compound & symmetry & method & result \\
\hline
La$_4$CuPdSn$_8$ & Cm, no. 8 & DFT-PBEsol & density 7.639 g/cm³; mean distance to the nearest neighbour 2.839 Å; lattice constant a 9.005 Å; lattice constant b 8.957 Å; lattice constant c 9.304 Å; β of the conventional cell 104.0 ° \\
Pd5Au3 & Cmmm & DFT-r2SCAN & density 14.70 g/cm³; mean distance to the nearest neighbour 2.804 Å; lattice constant a 7.974 Å; lattice constant b 8.026 Å; lattice constant c 3.963 Å; mean distance from Au to its 12 nearest neighbours 2.823 Å \\
Sc$_2$Sb$_2$SeS$_5$ & Pm, no. 6 & HSE06+D3 & density 3.964 g/cm³; mean distance to the nearest neighbour 2.549 Å; lattice constant a 6.838 Å; lattice constant b 3.755 Å; lattice constant c 9.344 Å; β of the conventional cell 90.65 ° \\
Al$_5$InPAs$_5$ & R3, no. 146 & DFT-HSE06 & density 3.899 g/cm³; mean distance to the nearest neighbour 2.433 Å; lattice constant a 6.973 Å; lattice constant c 19.89 Å; mean distance from In to its 4 nearest neighbours 2.592 Å; mean distance from Al to its 4 nearest neighbours 2.450 Å \\